Calculated properties

crystal, symmetry, case, method, remark, heat of formation [eV per atom]
Ti2NiAl3, #166, -, MACE-MPA-0 (machine-learned potential), -, -0.51
Ti6Mn5Al, #71, -, SevenNet-0 (machine-learned potential), -, -0.37
YFe2Al2, #139, -, DFT-PBEsol, -, -0.22
RbAgC2, #123, -, PET-MAD-S 1.6+D3(BJ) (machine-learned potential), -, 0.33
Lu4Sc2IrO12, #1, -, r2SCAN+rVV10, doubtful: it includes the strain energy of another functional's geometry, -3.28
Ba2In6Cd, #164, -, DFT (LDA), doubtful: it includes the strain energy of another functional's geometry, -0.41
Sc2Zr2Se3S3, #6, -, DFT (r2SCAN), -, -1.86
Cs2Cd2AsBi, #99, -, DFT (r2SCAN), -, -0.47
AuGaSTe, Cc, -, DFT-PBEsol, -, -0.28
Ti3Pt12Cu, #123, -, r2SCAN+rVV10, -, -0.76
YFeO3, #99, -, DFT (r2SCAN), not the ground state, -2.63
HfPdSb, #189, -, PET-OMat-S (machine-learned potential), -, -0.55
Hf4TiSSe9, P3m1, -, DFT-PBEsol, doubtful: it includes the strain energy of another functional's geometry, -1.31
ScAu2O4, #88, -, DFT-PBEsol, -, -1.26
NbIr2Co, #40, -, DFT (r2SCAN), -, -0.45
RuTaO4, #13, -, hybrid DFT (HSE06), doubtful: it includes the strain energy of another functional's geometry, -2.07
Hf4Fe3Zn, #123, -, DFT (r2SCAN), -, -0.14
CaPd2GeSi, #129, -, hybrid DFT (HSE06), -, -0.80
Fe4IrNiSi2, #115, -, DFT (LDA), -, -0.35
Sc4AsTeSeS, Imma, Imma order with 50% unlike pairs, DFT (r2SCAN), -, -1.75
BaPtIrSi2, #119, -, RPA@r2SCAN, -, -0.74
CdSiN2, #166, -, DFT (LDA), doubtful: it includes the strain energy of another functional's geometry, 0.32
Zr4Cu4Si3Ge, #6, -, hybrid DFT (HSE06), -, -0.71
Ti4CdSiC2, #187, -, PET-OMAD-S (machine-learned potential), -, -0.75